DFT results

DFT (r2SCAN) predicts that an added Au atom in Ti5Si3 (P63/mcm) (having taken the site of one Si, which it pushed off) has a local magnetic moment on Au of 0 μB, an Ω_rel of 18.6 Å³, a minimum Au-Ti distance of 2.68 Å and a minimum Au-Si distance of 2.96 Å.